* orthorhombic P2W, (010) face, 22.3 Å thick layer: revPBE work function 4.80 eV
* TaNbP4 (Cm), (010) surface, 6.5 Å film: GGA-PBE work function 4.38 eV